Na2(NO3)(OH) (P1) by r²SCAN+rVV10 → volume 12.4 Å³ per atom
BaPd2H4 (barium palladium hydride) (#139) by GGA-PBEsol → volume 11.3 Å³ per atom